* moly disilicide, (2 2 -1) face, C11b structure, unreconstructed, vicinal to (110), lowest-energy edge termination in PBEsol at midway chemical potentials, whose least coordinated atom is Si with 5 neighbours, with 1 more Si atom per period than the crystal and its terraces would have: r2SCAN+rVV10 on rescaled PBEsol geometries (remark: not checked against measurements) surface energy (chemical potentials midway between the pure elements' limits) 2.6 J/m2
* In-Ga-Zn oxide (amorphous, 2:2:1 metal atomic ratio), Zn atom (neighbours O at 1.91, 1.95, 1.96 and 2.07 Å; nearest metal Zn at 2.96 Å), quenched structure 8, no defects: LAK ΔSCF on r2SCAN geometries (remark: not checked against measurements; a learned potential made the glass) core-level Zn 2p binding-energy shift (relative to its element's mean in the defect-free film) 0.09 eV
* a-InGaZnO4 cooled at a rate of 270 × 10¹² K/s, O atom (bonded to 1 Ga and 2 Zn; to 1 In, 1 Ga and 2 Zn without the defect; 2.60 Å from the defect) at an O vacancy holding one H (charge +1; as H on metal; the missing O was bonded to 1 In, 1 Ga and 2 Zn; nearest metals Ga at 1.9 Å, Zn at 2.4 Å, Zn at 2.5 Å, In at 2.8 Å and Ga at 3.3 Å): r²SCAN (remark: not checked against measurements; a learned potential made the glass; without the cell's charged background, about 0.2 eV higher per unit of positive charge; with the core hole its sign may differ) initial-state O 1s binding-energy shift (relative to its element's mean in the defect-free film) 0.85 eV, initial-state O 1s binding-energy shift (relative to the same atom without the defect) 0.01 eV
* LuOs2Si2 (I4/mmm), (111) top surface, current along [1-10], single crystal with fully diffuse surfaces: r2SCAN + a Boltzmann size-effect model (remark: not checked against measurements; its bulk resistivity comes from a calculation that missed its lab check) thin-film resistivity at 295 K (5 nm thick) 30.1 μΩ cm, thin-film resistivity at 295 K (10 nm thick) 25.9 μΩ cm, thin-film resistivity at 295 K (20 nm thick) 23.6 μΩ cm
* gas-phase reaction AsH2(NEtMe) → AsH + HNEtMe: r2SCAN-D4//PBE0-D3(BJ) (remark: not checked against measurements; the products need a change of spin) activation enthalpy at 298 K (one step) 160.1 kJ/mol
* CO2 adsorbed on Hf/N-terminated HfN(100): RPBE//rev-vdW-DF2 (remark: the same calculation in rev-vdW-DF2 missed its lab check; the program warned about an electronic state) adsorption energy (negative if bound) -1.07 eV, formation energy (against H2O(g), CH4(g) and H2(g)) 0.95 eV
* coherent Ta/TiC(100) film-substrate system, with Ta strained to the bare substrate, 3 monolayers: r2SCAN+rVV10 work function 4.38 eV, shortest distance from the first layer to substrate C 2.12 Å, Bader charge per atom of the first layer 0.32 e, magnitude of the top layer's Hirshfeld spin moment per atom 0.00 μB, top layer's d-band centre relative to the Fermi level 0.77 eV
* reaction Cu(dmap)2* → Cu(CH3N(CH3)CH2C(CH3)O)(dmap)* + H* on Al-terminated θ-CuAl2(001) precovered with 5.5 CH3 per nm², 1.83 nm² cell, dmap: 1-dimethylamino-2-propoxide: RPBE//rev-vdW-DF2 (remark: the surface itself rearranges; the layer rearranges into a higher form than its reference, and a lower one may exist) activation barrier from the adsorbed reactant 2.02 eV, energy of the transition state relative to the gas-phase reactant 1.49 eV
* OH-containing amorphous SiO2 (OH/Si molar ratio 1/6, cell composition Si36O75H6), reaction Si-O + HF → Si-F + H-O of one molecule with one Si-O bond, activated complex for one scissile bond (1.61 Å, chosen for a low TS), attacked Si center bound to 4 O, leaving-group O to 2 Si at 130° to the scissile bond: r2SCAN+rVV10 (remark: the glass is a bond-switching model; the attacked bond doesn't fully break) imaginary wavenumber with the rest of the glass held still 365 cm-1, distance from the attacked Si to the leaving O 1.74 Å, distance from the attacked Si to the molecule's F 2.01 Å, distance from the molecule's F to the transferred H 1.30 Å, distance from the leaving O to the transferred H 1.10 Å
* Al(N(CH3)2)(Me-amd) adsorbed on Al-terminated RuAl(100), Me-amd: N,N'-dimethylacetamidinate: rev-vdW-DF2 (remark: this method missed its lab check) formation energy (against Al(s), CH4(g), NH3(g) and H2(g)) 3.45 eV
* In-Ga-Zn oxide (amorphous, 5:1:6 metal atomic ratio), In atom (neighbours O at 2.08, 2.12, 2.13, 2.15 and 2.17 Å; nearest metal Zn at 3.02 Å; 4.37 Å from the defect) at an O vacancy holding one H (charge 0; as H on metal; the missing O was bonded to 2 In and 2 Zn; nearest metals In at 1.8 Å, In at 2.0 Å, In at 2.5 Å, Zn at 2.5 Å and Zn at 2.8 Å): r²SCAN (remark: a learned potential made the glass; it may ionize in a larger cell; this form is never the stable one in HSE06) net s spin on the atom (in its PAW sphere) 0.002 electrons, net p spin on the atom (in its PAW sphere) 0.002 electrons, net d spin on the atom (in its PAW sphere) 0.001 electrons
* ZrO2 in the tetragonal P42/nmc phase with 12.5% tellurium substitution on the cation sublattice, zero stress, one Zr28Te4O64 special quasirandom structure (SQS): HSE (remark: not checked against measurements; the tetragonal cell is distorted, and is tetragonal only on average) calculated band gap (counting any defect levels) 4.5 eV
* Si(111) with a full layer of H, one on each top Si atom, etch step (*Si)3SiH + HCl(g) → (*Si)2SiHCl + *SiH (HCl breaking the Si-Si back bond), 1.15 nm² supercell: transition-state theory on r2SCAN+rVV10 (remark: this method missed its lab check on barriers) log10 of the rate of crossing the barrier in s⁻¹ (from the gas at 1 Torr, per free site, 25 °C) -23.9, log10 of the rate of crossing the barrier in s⁻¹ (from the gas at 1 Torr, per free site, 250 °C) -12.3, log10 of the rate of crossing the barrier in s⁻¹ (from the gas at 1 Torr, per free site, 600 °C) -5.9, log10 of the rate constant of crossing the barrier in s⁻¹ (from the adsorbed state, 25 °C) -16.7
* manganese solute at the Σ11[1-10](113) symmetrical tilt grain boundary in face-centered cubic iridium, solute concentration at the boundary of 1 atom/0.86 nm²: r²SCAN (remark: not checked against measurements) free-surface segregation energy from a substitutional site in bulk Ir (negative if bound) (solute at its most stable site on either fracture surface) -0.57 eV
* amorphous oxide of In and Ga in the atomic ratio 1:1, O atom (bonded to 3 In; 3.92 Å from the defect) at interstitial H (charge -1; as H on metal; nearest metals In at 1.8 Å, Ga at 2.3 Å, Ga at 2.9 Å, In at 3.0 Å and Ga at 3.2 Å): HSE06 on r2SCAN geometries (remark: such values missed their lab check; a learned potential made the glass; usually not the lowest form at this charge) quadrupole coupling C_Q of ¹⁷O 6.16 MHz
* tetragonal tungsten silicide (I4/mmm), substitutional Li on the W site (LiW), rich conditions defined by equilibrium with the elemental solids or by vacancy formation energies falling to zero, other intermetallic or compound phases disregarded: RPBE on r2SCAN geometries (remark: not checked against measurements; may not be converged with the cell's size) solution energy (W-rich, Li from bulk Li) 2.00 eV, solution energy (Si-rich, Li from bulk Li) 1.09 eV
* polar orthorhombic (Pca21) ZrO2 with Lu on 6.25% of the cation sites and compensating vacancies on 1.56% of the O sites, (111) film at +2% biaxial strain, one quasi-random Zr30Lu2O63 cell: DFT-LDA (remark: not checked against measurements) mean static permittivity (at fixed strain) 28.2, static permittivity normal to the film (at fixed strain) 27.7, mean optical permittivity 5.40, static permittivity along the long axis a (at fixed strain) 22.4, static permittivity along b (at fixed strain) 29.2, static permittivity along the polar axis c (at fixed strain) 33.1
* the reaction CCHCHCHC* → CCHCHCC* + H* on Mo(110): harmonic transition-state theory on RPBE//rev-vdW-DF2 log10 of the forward rate constant in s⁻¹ (200 °C) 6.5, log10 of the forward rate constant in s⁻¹ (300 °C) 7.6, log10 of the forward rate constant in s⁻¹ (400 °C) 8.4, log10 of the backward rate constant in s⁻¹ (300 °C, per site at unit coverages) 4.0
* monoclinic hafnium(IV) oxide, Si-O pair (Si_Hf–O_i), charge -1, spin 1/2, about C1 symmetry, nucleus: O with 3 Hf at 2.09 to 2.15 Å, 4.45 Å from the atom with the most spin: HSE (remark: this charge is never the stable one) net p spin on the atom (in its PAW sphere) 0.012 electrons
* C in-diffusion at Al/Sc-terminated Al3Sc(111), carbon at 1.1 atoms per nm², moving from its lowest energy minimum at depths up to 2.15 Å to its lowest at depths of 2.15 to 4.3 Å: RPBE + harmonic transition-state theory on rescaled rev-vdW-DF2 geometries and vibrations (remark: not checked against measurements) log10 of the rate constant in s⁻¹ (200 °C) -7.1, log10 of the rate constant in s⁻¹ (300 °C) -3.6, log10 of the rate constant in s⁻¹ (400 °C) -1.1
* Cu(111) (clean surface), reaction HfCp(NMe2)3 → Hf(C5H5)(NMe2)2* + NMe2* (HfCp(NMe2)3 = (cyclopentadienyl)tris(dimethylamido)hafnium) at a full inhibitor layer of methanethiol (bound by MeSH → CH3S* + ½ H2; 6.1 per nm²), less one molecule per cell,, surface cell area 1.48 nm²: r2SCAN+rVV10 (remark: not checked against measurements; an unconfirmed saddle; the inhibitors move aside, over an unknown barrier) transition-state energy (relative to the separated reactants) 0.81 eV, activation barrier (from the adsorbed state) 1.70 eV, shift of the transition-state energy by the inhibitor (inhibited less uninhibited surface, each at its best site) 1.58 eV
* β-Si3N4(0001) surface terminated with 6.0 OH nm⁻² and 6.0 NH nm⁻², reaction O-H* + Hf(OiPr)4 → O-Hf(OiPr)3* + iPrOH (Hf(OiPr)4 = tetraisopropoxohafnium), cell footprint 1.50 nm², gas pressure set to 10 Pa: transition-state theory on ωB97M-V//r2SCAN+rVV10 (remark: not checked against measurements; the slab has a lower form) Arrhenius activation energy of desorption of the gaseous product (250 °C) 0.88 eV, log10 of the rate constant of desorption of the gaseous product in s⁻¹ (250 °C) 10.1
* gaseous AgF2, name: silver difluoride: B2GP-PLYP-D3(BJ)//ωB97X-D3(BJ) (remark: not checked against measurements; a ground state's spin is unsure) adiabatic ionization energy 12.44 eV
* HfO2/SiO2 on Si(001) (model 2), Si atom (bonded to 1 H at 1.49 Å and 3 Si at 2.32 to 2.37 Å; 0.7 Å into the Si from the Si/SiO2 interface at the channel's upper face) in a stack: HSE06 ΔSCF (remark: atoms' shifts narrowly missed their lab check; one small model of the interface; the frozen core made Si's shifts 12% too large in test molecules) core-level Si 2p binding-energy shift (relative to the mean line inside the Si) 0.08 eV
* amorphous Ta2O5 with 4.7×10¹⁴ OH/cm², reaction [C4H12NSi]* + Ru(tmm)(CO)3 → [C4H12NSi]Ru(tmm)(CO)2* + CO (Ru(tmm)(CO)3 = tricarbonyl(trimethylenemethane)ruthenium) at a full inhibitor layer of bis(dimethylamino)dimethylsilane (bound by SiMe2(NMe2)2 + H* → SiC4H12N* + C2H7N; 3.1 per nm²), cell footprint 1.27 nm², gas pressure set to 10 Pa: transition-state theory on HSE06-D3(BJ)//r2SCAN+rVV10 (remark: not checked against measurements; one patch of a glass that a learned potential made; the slab has a lower form; with estimated vibrations) Arrhenius activation energy of desorption of the gaseous product (250 °C) 0.21 eV, log10 of the rate constant of desorption of the gaseous product in s⁻¹ (250 °C) 12.1
* gas-phase reaction HfCpCl3 + Si(NH2)(OSiH3)3 → Hf(NH2)CpCl2 + SiCl(OSiH3)3, second reactant: a molecular model of an amino group on oxide; surface modeled: silicon oxynitride: ωB97X-D3(BJ) Hf-Cl distance (reacting bond in the first reactant) 2.35 Å, Hf-Cl Mayer bond order (reacting bond in the first reactant) 1.10, Hirshfeld charge on the Hf in the first reactant 0.56 e, Si-N distance (reacting bond in the second reactant) 1.70 Å, Si-N Mayer bond order (reacting bond in the second reactant) 1.31, Hirshfeld charge on the Si at the reaction site in the second reactant 0.58 e
* hydroxylated monoclinic ZrO2(-111) surface with a bridging OH density of 4.5 nm⁻², reaction O-H* + Hf(NEtMe)4 → O-Hf(NEtMe)3* + HNEtMe (first ligand exchange), 1.33 nm² supercell: RPBE//r2SCAN+rVV10 (remark: not checked against measurements) adsorption energy before reaction (negative if bound) 1.05 eV, reaction energy (from the separated reactants to the separated products) 0.04 eV, reaction energy (from the separated reactants to the separated products, at the best site found) -0.65 eV, reaction energy (from the separated reactants to the adsorbed products, before desorption) 0.95 eV, desorption energy of the gaseous product -0.91 eV
* two CsCl-type NiAl(110) electrodes joined by 6.9 H atoms per nm², bottom-to-top order, close-packed directions parallel: r²SCAN (remark: an idealized interface; a lower structure may exist) mean Bader charge of the interlayer's H atoms -0.52 e, shortest H-Al distance 1.93 Å, shortest H-Ni distance 1.53 Å
* gaseous TaCl4(NSi2H6), name: tetrachloro(disilylamido)tantalum: binary-encounter-Bethe (BEB) theory on Hartree-Fock orbitals with an ωB97M-V threshold (remark: not checked against measurements; Hartree-Fock's electronic state may differ from DFT's) total electron-impact ionization cross section at 12 eV 0.377 Å², total electron-impact ionization cross section at 15 eV 2.55 Å², total electron-impact ionization cross section at 20 eV 8.73 Å², total electron-impact ionization cross section at 30 eV 17.2 Å², total electron-impact ionization cross section at 50 eV 23.8 Å², total electron-impact ionization cross section at 70 eV 24.9 Å²
* gaseous CdO, name: cadmium monoxide: r2SCAN-D4//ωB97X-D3(BJ) (remark: not checked against measurements) anion vertical detachment energy 1.98 eV
* In-Ga-Zn oxide (amorphous, 1:3:6 metal atomic ratio), O atom (of a hydroxyl; neighbours Ga at 1.99 Å (which has 4 O), Zn at 2.03 Å (4 O), Zn at 2.15 Å (4 O); H at 0.969 Å; 0.97 Å from the defect) at interstitial H (charge +1; as a hydroxyl; nearest metals Ga at 2.4 Å, Zn at 2.4 Å, Zn at 2.6 Å, Ga at 3.2 Å and Zn at 3.4 Å): r2SCAN with a full core hole (remark: such values missed their lab check; a learned potential made the glass) shift of the onset of the O K-edge absorption (relative to the same atom without the defect) 1.56 eV, shift of the centroid of the O K-edge absorption (relative to the same atom without the defect) 0.69 eV
* clean α-Al2O3(0001), surface O atom (bonded to 3 Al, and to Zr of the adsorbate; level with the adsorbate-free surface's top heavy atom; one of 3 alike) beside intact adsorbed Zr(NEtMe)4, adsorbate coverage of 0.73 per nm²: r2SCAN+rVV10 shortest bond length O-Al 1.78 Å, longest bond length O-Al 1.98 Å, bond length O-Zr (to the adsorbate) 2.39 Å